Computed values

Within DFT (r2SCAN), hexagonal NbMnB₄ (P6/mmm, no. 191) is found to have a field gradient Vzz (Nb) of 4.75 ×10²¹ V/m², a field gradient's asymmetry (Nb) of 0.00, a quadrupole coupling size (Nb) of 36.7 MHz, a highest NQR line (Nb) of 6.12 MHz, a field gradient Vzz (Mn) of 2.15 ×10²¹ V/m² and a field gradient's asymmetry (Mn) of 0.00.
MgTi2V (P4/mmm) was studied in DFT (r2SCAN), where its field gradient Vzz (Mg) equals -0.41 ×10²¹ V/m², its field gradient's asymmetry (Mg) equals 0.00, its quadrupole coupling size (Mg) equals 2.00 MHz, its highest NQR line (Mg) equals 0.599 MHz, its field gradient Vzz (Ti) equals 0.89 ×10²¹ V/m² and its field gradient's asymmetry (Ti) equals 0.00.
tetragonal La₃Ni₂As₂N₃ (I4/mmm, no. 139) was studied in DFT (r2SCAN), where its field gradient Vzz (Ni) equals 0.35 ×10²¹ V/m², its field gradient's asymmetry (Ni) equals 0.00, its quadrupole coupling size (Ni) equals 1.36 MHz, its highest NQR line (Ni) equals 0.680 MHz, its field gradient Vzz (As) equals 13.7 ×10²¹ V/m² and its field gradient's asymmetry (As) equals 0.00.
Within DFT (r2SCAN), orthorhombic SrPt₅P₂ (Immm, no. 71) is found to have a field gradient Vzz (Sr) of 4.14 ×10²¹ V/m², a field gradient's asymmetry (Sr) of 0.16, a quadrupole coupling size (Sr) of 30.5 MHz, a highest NQR line (Sr) of 5.08 MHz, a field gradient Vzz (P) of 5.91 ×10²¹ V/m² and a field gradient's asymmetry (P) of 0.29.
RbAg2AsSe4 (I222) was studied in r²SCAN+rVV10, where its field gradient Vzz (Rb) equals -0.45 ×10²¹ V/m², its field gradient's asymmetry (Rb) equals 0.79, its quadrupole coupling size (Rb) equals 1.45 MHz, its highest NQR line (Rb) equals 0.797 MHz, its field gradient Vzz (Ag) equals -13.8 ×10²¹ V/m² and its field gradient's asymmetry (Ag) equals 0.17.
tetragonal TlIBr (I4/mmm, no. 139) was studied in r²SCAN+rVV10, where its field gradient Vzz (Tl) equals 1.09 ×10²¹ V/m², its field gradient's asymmetry (Tl) equals 0.00, its field gradient Vzz (I) equals 121 ×10²¹ V/m², its field gradient's asymmetry (I) equals 0.00, its quadrupole coupling size (I) equals 2015 MHz and its highest NQR line (I) equals 605 MHz.
Within r²SCAN+rVV10, rhombohedral La₃FeBi (R3m, no. 160) is found to have a field gradient Vzz (Bi) of 2.16 ×10²¹ V/m², a field gradient's asymmetry (Bi) of 0.00, a quadrupole coupling size (Bi) of 22.1 MHz and a highest NQR line (Bi) of 3.68 MHz.
tetragonal BaB₂C₂ (I4/mcm, no. 140) was studied in DFT (r2SCAN), where its field gradient Vzz (Ba) equals -18.7 ×10²¹ V/m², its field gradient's asymmetry (Ba) equals 0.00, its quadrupole coupling size (Ba) equals 107 MHz, its highest NQR line (Ba) equals 53.3 MHz, its field gradient Vzz (B) equals 2.70 ×10²¹ V/m² and its field gradient's asymmetry (B) equals 0.13.